Simulation summary

With hybrid DFT (HSE06), we obtain for a film with its surfaces parallel to the (110) planes of ordered In₀.₅Ga₀.₅Bi (thickness t ≈ 13 Å (ordered-cell indices), Sb substitution at the outermost Bi sites) (remark: doubtful) an electronic density of states near the Fermi level (within about 0.2 eV) of 0.339 states/eV per atom.